Simulation summary

When Ni at the symmetric Σ11 (113)[1$\bar{1}$0] tilt GB in face-centered cubic Rh (substituted for Rh, areal solute concentration 2.78 atoms/nm²) is calculated with LDA (remark: the functionals differ on the solute's moment), the magnetic moment of the Ni solute is 0.00 Bohr magnetons.